Calculated properties

Calculations on Mo4 Si1 Ta1 (space group P4$_2$/mmc, #131) with DFT (r2SCAN) yield a shear modulus μ of 97 GPa and a Young's modulus of 258 GPa. Calculations on Be1 O6 V2 (space group P$\bar{1}$, #2) with r2SCAN+U yield a shear modulus μ of 12 GPa and a Young's modulus of 30 GPa. With DFT (r2SCAN), we obtain for Na2 O8 P2 Sn1 (space group P$\bar{3}$, #147) a shear modulus μ of 36 GPa and a Young's modulus of 91 GPa. Calculations on Ac3 Cu4 Ge4 (space group Immm, #71) with DFT (r2SCAN) yield a shear modulus μ of 49 GPa and a Young's modulus of 123 GPa. Calculations on Nb3 O10 V1 (space group P$\bar{4}$, #81) with DFT (r2SCAN) yield a shear modulus μ of 43 GPa and a Young's modulus of 95 GPa. With DFT (r2SCAN), we obtain for MgTi5O10 (space group P21/m) a shear modulus μ of 73 GPa and a Young's modulus of 193 GPa. With r2SCAN+U+rVV10, we obtain for CuPd(HCO$_3$)(NO$_3$)$_3$ (space group P2$_1$, #4) a shear modulus μ of 9 GPa and a Young's modulus of 22 GPa. Calculations on K5LaBi4Te10 (space group C2/m) with r2SCAN+rVV10 yield a shear modulus μ of 17 GPa and a Young's modulus of 43 GPa. With r2SCAN+rVV10, we obtain for F2 H1 In1 K2 S2 (space group C222$_1$, #20) a shear modulus μ of 20 GPa and a Young's modulus of 51 GPa. With DFT (r2SCAN), we obtain for Ge2 Ir2 Ru1 Ti2 (space group R3m, #160) a shear modulus μ of 102 GPa and a Young's modulus of 265 GPa. With r2SCAN+rVV10, we obtain for rock-salt SnTe (space group Fm-3m) a shear modulus μ of 32 GPa and a Young's modulus of 78 GPa. Measurements on it find a shear modulus of 19.7 GPa (ultrasonic pulse echo) and a Young's modulus of 51.2 GPa (ultrasonic pulse echo). With r2SCAN+U, we obtain for crednerite (CuMnO$_2$) a shear modulus μ of 45 GPa and a Young's modulus of 122 GPa. Calculations on Bi12 Mo1 Sb11 Te36 (space group P1, #1) with r2SCAN+rVV10 yield a shear modulus μ of 20 GPa and a Young's modulus of 50 GPa. Calculations on I2 Sn1 Sr3 (space group C2/m, #12) with r2SCAN+rVV10 yield a shear modulus μ of 13 GPa and a Young's modulus of 31 GPa. Calculations on In1 Li1 Mg3 O5 (space group Cmcm, #63) with r2SCAN+rVV10 yield a shear modulus μ of 111 GPa and a Young's modulus of 270 GPa. Calculations on Li4Cu2Zn7Al4Se16 (space group I-42m) with DFT (r2SCAN) yield a shear modulus μ of 26 GPa and a Young's modulus of 68 GPa.